{"formula": "tetragonal polymorph of ZrO2 (P42/nmc) with 3.12% of its cation sites taken by Sr and 3.12% by Mo", "case": "fully relaxed, single Zr30SrMoO64 SQS", "xc": "r2SCAN", "remark": "not checked against measurements", "computed energy band gap (counting any defect levels) [eV]": 2.75}
{"formula": "wurtzite GaN with 8.33% Sr and 8.33% Si on the cation sublattice", "case": "fully relaxed, single Ga40Sr4Si4N48 SQS", "xc": "LDA", "remark": "the same calculation in HSE06 missed its lab check", "computed energy band gap (counting any defect levels) [eV]": 1.49}
{"formula": "monoclinic (P21/c) HfO2 with Ca on 3.12% of the cation sites and compensating vacancies on 1.56% of the O sites", "case": "clamped to the polar phase's (111) plane at 0% biaxial strain, in its own lowest orientation, one quasi-random Hf31CaO63 cell", "xc": "HSE06 on r²SCAN+rVV10 geometries", "remark": "not checked against measurements; the monoclinic phase is strongly distorted", "computed energy band gap (counting any defect levels) [eV]": 5.43}
{"formula": "Zr-substituted perovskite SrTiO3 (1 Zr on Ti sites per 4 formula units)", "case": "P4 structure, (001) film constrained to the LaNiO3 lattice", "xc": "DD-PBE0 on r²SCAN+rVV10 geometries", "remark": "not checked against measurements; for one orientation of the dopants", "computed energy band gap [eV]": 3.92}
{"formula": "wurtzite AlN with 25% Ca and 25% Zr on the cation sublattice", "case": "fully relaxed, single Al24Ca12Zr12N48 SQS", "xc": "r²SCAN+rVV10", "remark": "the same calculation in HSE06 missed its lab check", "computed energy band gap (counting any defect levels) [eV]": 1.77}
{"formula": "wz-AlN with a cation-site Ga concentration of 8.33%", "case": "no applied stress, one quasirandom Al44Ga4N48 supercell, single-domain homogeneous reversal by way of the h-BN-type structure", "xc": "HSE06 on r²SCAN+rVV10 geometries", "computed energy band gap (at the transition state) [eV]": 4.48}
{"formula": "wurtzite GaN with In on 16.7% of the cation sites", "case": "(0001) film at +1% biaxial strain, one quasi-random Ga40In8N48 cell", "xc": "r²SCAN+rVV10", "remark": "the same calculation in HSE06 missed its lab check", "computed energy band gap (counting any defect levels) [eV]": 1.72}
{"formula": "rock salt Al0.83Sc0.17N with Y on 16.7% of the cation sites", "case": "stress-free, one quasi-random Al32Sc8Y8N48 cell", "xc": "HSE06 on r²SCAN+rVV10 geometries", "remark": "this method missed its lab check", "computed energy band gap (counting any defect levels) [eV]": 2.29}
{"formula": "antiparallel bilayer of boron phosphide on WS2 in AbA Cb stacking", "case": "stacking notation starts at the bottom, capitals mark anions, common in-plane lattice imposed on the layers", "xc": "HSE06 on r²SCAN+rVV10 geometries", "remark": "not checked against measurements", "computed energy band gap [eV]": 1.29}
{"formula": "Pca21-phase Hf0.5Zr0.5O2 with Mo on 12.5% and vacancies on 6.25% of the cation sites, the vacancies compensating the dopant charge", "case": "fully relaxed, single Zr14Hf12Mo4O64 SQS", "xc": "HSE06 on r²SCAN+rVV10 geometries", "remark": "not checked against measurements", "computed energy band gap (counting any defect levels) [eV]": 3.10}
{"formula": "multilayer WSe2 with 4 layers arranged as AbA–BcB–CaC–AcA", "case": "site letters run upward through the stack, cations lowercase and anions uppercase", "xc": "HSE06 on r²SCAN+rVV10 geometries", "remark": "not checked against measurements", "computed energy band gap [eV]": 1.67}
{"formula": "HfO2:Al (Pca2₁, Al on 6.25% of cation sites, 1.56% of O sites vacant for charge balance), dopants filling adjacent (010) cation planes in turn", "case": "Hf30Al2O63 periodic cell, no epitaxial constraint, relaxed lattice", "xc": "LDA", "remark": "not checked against measurements", "computed energy band gap (counting any defect levels) [eV]": 3.78}
{"formula": "(Sr, H) co-doped anatase TiO2 (1 Sr_Ti + 2 H_i in 16 f.u.)", "case": "space group C2, fully optimized lattice, most stable atomic arrangement found", "xc": "PBEsol", "remark": "not checked against measurements", "computed energy band gap [eV]": 2.08}
{"formula": "sphalerite-structure GaN:(Ca,Hf) with 4.17 at.% Ca and 4.17 at.% Hf relative to all cations", "case": "fully relaxed, single Ga44Ca2Hf2N48 SQS", "xc": "PBEsol", "remark": "the same calculation in HSE06 missed its lab check", "computed energy band gap (counting any defect levels) [eV]": 1.22}
{"formula": "tetragonal polymorph of HfO2 (P42/nmc)", "case": "on a (011) polar-phase template at +3% epitaxial strain, each phase in its own minimum-energy orientation", "xc": "HSE06 on r²SCAN+rVV10 geometries", "remark": "not checked against measurements; the tetragonal cell is distorted, and is tetragonal only on average", "computed energy band gap [eV]": 5.82}
{"formula": "wurtzite AlN alloyed with In at 8.33% of cation sites, where In-containing and In-free basal cation planes alternate", "case": "Al44In4N48 periodic cell, no epitaxial constraint, relaxed lattice", "xc": "PBEsol", "remark": "the same calculation in HSE06 missed its lab check", "computed energy band gap (counting any defect levels) [eV]": 3.31}
{"formula": "superlattice of alternating (110) layers of perovskite SrTiO3 and CaZrO3", "case": "1 and 1 cation planes in turn, stress-free, space group Ccc2", "xc": "DD-PBE0 on r²SCAN+rVV10 geometries", "remark": "not checked against measurements", "computed energy band gap [eV]": 4.91}
{"formula": "Zr-doped t-HfO2 (P42/nmc) at 25% of cation sites, with dopants filling successive neighbouring cation planes perpendicular to the polar-phase c axis", "case": "Hf24Zr8O64 periodic cell, no epitaxial constraint, relaxed lattice", "xc": "HSE06", "computed energy band gap (counting any defect levels) [eV]": 6.14}
{"formula": "wurtzite AlN with 16.7% Mg and 16.7% Hf on the cation sublattice", "case": "(0001) epitaxial film, -3% biaxial strain, alloy modeled by one Al32Mg8Hf8N48 SQS", "xc": "HSE06 on r²SCAN+rVV10 geometries", "remark": "this method missed its lab check", "computed energy band gap (counting any defect levels) [eV]": 3.29}
{"formula": "RP-phase Sr2ZrO4", "case": "coherently strained (001) film, biaxial ε∥ = +2%, P42/ncm symmetry", "xc": "PBEsol", "remark": "not checked against measurements", "computed energy band gap [eV]": 3.15}
{"formula": "monoclinic Hf0.5Zr0.5O2 (P21/c) with uncompensated O vacancies on 1.56% of O sites", "case": "fully relaxed, single Hf16Zr16O63 SQS", "xc": "HSE06 on r²SCAN+rVV10 geometries", "remark": "not checked against measurements", "computed energy band gap (counting any defect levels) [eV]": 2.39}
{"formula": "perovskite CaZrO3", "case": "(111) film at -2% biaxial strain, space group P21/c", "xc": "HSE06 on r²SCAN+rVV10 geometries", "remark": "not checked against measurements", "computed energy band gap [eV]": 5.64}
{"formula": "wz-GaN with a cation-site Sc concentration of 41.7%", "case": "(0001) layer, +3% biaxial strain, one quasi-random Ga28Sc20N48 structure, lowest polarization-inversion path found with no constraint on the path, 48 formula units", "xc": "HSE06 on r²SCAN+rVV10 geometries", "computed energy band gap (at the transition state) [eV]": 2.99}
{"formula": "(Y, Li) co-doped anatase TiO2 (2 Y_Ti + 2 Li_i in 8 f.u.)", "case": "lowest in energy of the arrangements tried, relaxed to σij = 0, P-1 space group", "xc": "HSE06 on r²SCAN+rVV10 geometries", "remark": "not checked against measurements; the anatase cell is partly reconstructed", "computed energy band gap [eV]": 3.65}
{"formula": "Gd-substituted Pbca ZrO2 (antipolar orthorhombic), Gd/(all cations) = 6.25%, compensating O vacancy site fraction = 1.56%", "case": "Zr30Gd2O63 SQS supercell, one configuration, matched to the polar phase's (111) plane at +1% biaxial strain, own lowest-energy orientation", "xc": "HSE06 on r²SCAN+rVV10 geometries", "remark": "not checked against measurements; 4f levels left out", "computed energy band gap (counting any defect levels) [eV]": 5.02}
{"formula": "polar Pca2₁ phase of ZrO2 with 3.12 cat.% Mg and compensating vacancies on 1.56% of O sites", "case": "(001) layer under equibiaxial strain of +1%, one Zr31MgO63 special quasi-random cell, domain-wall-free polarization reversal through the tetragonal phase", "xc": "HSE06 on r²SCAN+rVV10 geometries", "computed energy band gap (at the transition state) [eV]": 5.50}
{"formula": "antipolar Pbca phase of Hf0.5Zr0.5O2 with 6.25% Ti substitution on the cation sublattice", "case": "Hf15Zr15Ti2O64 SQS supercell, one configuration, matched to the polar phase's (111) plane at -1% biaxial strain, own lowest-energy orientation", "xc": "PBEsol", "remark": "not checked against measurements", "computed energy band gap (counting any defect levels) [eV]": 3.07}
{"formula": "monoclinic P21/c Hf0.25Zr0.75O2 doped with 3.12% Ge on the cation sites", "case": "fully relaxed, single Zr24Hf7GeO64 SQS", "xc": "HSE06", "remark": "not checked against measurements", "computed energy band gap (counting any defect levels) [eV]": 5.31}
{"formula": "R-type (parallel) bilayer InSe with the stacking sequence AbbA BccB", "case": "P⊥ = 8 GPa, sites bottom → top, anions uppercase", "xc": "r²SCAN+rVV10", "remark": "not checked against measurements", "computed energy band gap [eV]": 1.21}
{"formula": "polar Pca2₁ phase of Hf0.5Zr0.5O2 with 6.25 cat.% Al and compensating vacancies on 1.56% of O sites", "case": "(111) layer, -1% biaxial strain, one quasi-random Hf15Zr15Al2O63 structure, lowest polarization-inversion path found with no constraint on the path, 32 formula units", "xc": "HSE06 on r²SCAN+rVV10 geometries", "computed energy band gap (at the transition state) [eV]": 5.14}
{"formula": "sphalerite-structure GaN:(Mg,Ti) with 8.33 at.% Mg and 8.33 at.% Ti relative to all cations", "case": "fully relaxed, single Ga40Mg4Ti4N48 SQS", "xc": "HSE06 on r²SCAN+rVV10 geometries", "remark": "this method missed its lab check", "computed energy band gap (counting any defect levels) [eV]": 3.10}
{"formula": "wz-GaN with a cation-site In concentration of 33.3%", "case": "(0001)-oriented film at -3% epitaxial strain, biaxial, one Ga32In16N48 special quasirandom structure, uniform switching through the hexagonal layered (h-BN-type) phase", "xc": "HSE06 on r²SCAN+rVV10 geometries", "computed energy band gap (at the transition state) [eV]": 1.94}